polar orthorhombic (Pca21) Hf0.5Zr0.5O2 with La on 6.25% of the cation sites and compensating vacancies on 1.56% of the O sites, stress-free, one quasi-random Hf15Zr15La2O63 cell, single domain, axis 1 the long one and 3 along the polarization as counted from fluorite | DFT-LDA (remark: not checked against measurements) | elastic constant C44 86 GPa | elastic constant C55 85 GPa | elastic constant C66 117 GPa